compound	space group	case	observed	theory	remark	result
orthorhombic Cd3BeS2Se2	Cmm2	-	-	MACE-MPA-0+D3(BJ) (machine-learned potential)	-	softest optical mode frequency at q = 0 (negative if unstable) 40.86 cm⁻¹
LiIr	P-6m2	+6.75% shear strain between [0001] and [11-20]	-	DFT-PBEsol	-	softest optical mode frequency at q = 0 (negative if unstable) 178.2 cm⁻¹
orthorhombic ordered PbZr0.5Ti0.5O3	Pmm2	-	-	BLYP	doubtful: it relaxed to a cell whose proportions differ from the given one's by over 8%	softest optical mode frequency at q = 0 (negative if unstable) 49.93 cm⁻¹
trigonal SrCd2As2	P-3m1	-	-	SevenNet-l3i5 (machine-learned potential)	-	softest optical mode frequency at q = 0 (negative if unstable) 58.01 cm⁻¹
BaHI	P4/nmm	-	-	DFT (LDA)	-	softest optical mode frequency at q = 0 (negative if unstable) 64.60 cm⁻¹; average ε∞ 5.019; static refractive index n(0) averaged over directions 2.240; double refraction (ne − no) 0.011
monoclinic NbV3Si3Ge	Pm	-	-	PET-OMat-S (machine-learned potential)	-	softest optical mode frequency at q = 0 (negative if unstable) 97.96 cm⁻¹
hexagonal AlTaC2	P63mc	-	-	DFT-PBEsol	-	softest optical mode frequency at q = 0 (negative if unstable) 77.53 cm⁻¹
monoclinic Pt3NiGeSi3	Pm	-	-	MACE-MPA-0 (machine-learned potential)	-	softest optical mode frequency at q = 0 (negative if unstable) 49.02 cm⁻¹
cubic NbRuSb	F-43m	using the NbCoSb cell parameters	-	DFT-PBE	-	softest optical mode frequency at q = 0 (negative if unstable) 221.7 cm⁻¹
monoclinic ordered AlTe0.375Se0.375S0.25	Pm	-	-	PET-OMAD-S+D3(BJ) (machine-learned potential)	-	softest optical mode frequency at q = 0 (negative if unstable) 22.44 cm⁻¹
In3GaAs2Bi2	R3m	-	-	PET-OMAD-S (machine-learned potential)	-	softest optical mode frequency at q = 0 (negative if unstable) 22.50 cm⁻¹
cubic LaAlO3	-	ε_[111] = -3%, uniaxial	-	DFT (LDA)	-	softest optical mode frequency at q = 0 (negative if unstable) 161.3 cm⁻¹
tetragonal Co2NiCu	I4/mmm	-	-	EAM (force field)	-	softest optical mode frequency at q = 0 (negative if unstable) 199.1 cm⁻¹
tetragonal TaRuCoAl	P4mm	(001) plane strained biaxially by -0.75%	-	DFT-PBEsol	-	softest optical mode frequency at q = 0 (negative if unstable) 146.3 cm⁻¹
GeSnO4	Cmmm	-	-	DFT-PBE	-	softest optical mode frequency at q = 0 (negative if unstable) 120.6 cm⁻¹
Hg3SeTe2	P3m1	-	-	DFT-PBEsol	-	softest optical mode frequency at q = 0 (negative if unstable) 17.70 cm⁻¹
orthorhombic Ta2O5	Cmmm	ε_[100] = +3%, uniaxial	unstrained Ta2O5 (phase not stated): electronic permittivity 4.84 (refractive index squared), refractive index 2.28 (at 400 nm)	DFT-PBE	-	softest optical mode frequency at q = 0 (negative if unstable) -72.69 cm⁻¹; average ε∞ 5.496; static refractive index n(0) averaged over directions 2.344
tetragonal ordered HgTe0.5S0.5	P-4m2	-	-	DFT-PBE	-	softest optical mode frequency at q = 0 (negative if unstable) 17.59 cm⁻¹
HfSiTe	P4/nmm	-	-	PBE+D3(BJ)	-	softest optical mode frequency at q = 0 (negative if unstable) 70.60 cm⁻¹
w-BN	P63mc	+3% strain along [0001], no Poisson relaxation	unstrained BN (cubic, F-43m): electronic permittivity 4.5 (300 K)	PBEsol+D3(BJ)	-	softest optical mode frequency at q = 0 (negative if unstable) 464.7 cm⁻¹; average ε∞ 4.689
Se	P3121	+3% biaxial strain in the (0001) plane, other dimensions held	-	r2SCAN+rVV10	-	softest optical mode frequency at q = 0 (negative if unstable) 97.27 cm⁻¹
orthorhombic LiAgCl2	Pmn21	-	-	DFT-r2SCAN	-	softest optical mode frequency at q = 0 (negative if unstable) 19.09 cm⁻¹; average ε∞ 2.958; static refractive index n(0) averaged over directions 1.720
orthorhombic ordered GaP0.25As0.5Sb0.25	Pmm2	-	-	PET-OMAD-S (machine-learned potential)	-	softest optical mode frequency at q = 0 (negative if unstable) 56.41 cm⁻¹
orthorhombic ordered Ge0.5Si0.5O2	Cmmm	ε_[001] = +2%, uniaxial	-	rigid-ion Morse (force field)	-	softest optical mode frequency at q = 0 (negative if unstable) 117.4 cm⁻¹
tetragonal RuNbO4	I-4m2	-	-	MACE-MPA-0 (machine-learned potential)	-	softest optical mode frequency at q = 0 (negative if unstable) -66.68 cm⁻¹
hexagonal HgS	P63mc	-	-	CHGNet 0.3.0 (machine-learned potential)	-	softest optical mode frequency at q = 0 (negative if unstable) 22.26 cm⁻¹
SnHfO4	I41/a	on the lattice of SnGeO4	-	DFT-PBEsol	-	softest optical mode frequency at q = 0 (negative if unstable) -36.07 cm⁻¹; average ε∞ 4.919; static refractive index n(0) averaged over directions 2.218; double refraction (ne − no) -0.029
tetragonal PNbS4	I-4	(001) plane strained biaxially by -2%	-	DFT-r2SCAN	-	softest optical mode frequency at q = 0 (negative if unstable) 113.2 cm⁻¹
trigonal ordered Mg0.5Zn0.5O	P-3m1	ε_[11-20] = -2.4%, uniaxial	-	PET-MAD-S 1.6 (machine-learned potential)	-	softest optical mode frequency at q = 0 (negative if unstable) 83.24 cm⁻¹
monoclinic Sr4AlVO8	C2/m	-	-	PET-MAD-S 1.6 (machine-learned potential)	-	softest optical mode frequency at q = 0 (negative if unstable) -233.5 cm⁻¹
tetragonal Ge2ZrSiO6	P4/mmm	-	-	SevenNet-l3i5 (machine-learned potential)	-	softest optical mode frequency at q = 0 (negative if unstable) -417.0 cm⁻¹
orthorhombic LiAlBr4	Cmmm	-	-	PBE+D3(BJ)	doubtful	softest optical mode frequency at q = 0 (negative if unstable) -56.22 cm⁻¹